{"compound": "the reaction Ru(C2H5)Cp(CO)2* → Ru(C2H4)Cp(CO)2* + H* on Ru(10-11)", "method": "r²SCAN+rVV10//rev-vdW-DF2", "remark": "this method puts whole depositions too far uphill; a ligand is bound by another atom than usual", "ΔE_rxn (species adsorbed separately) [eV]": -2.06}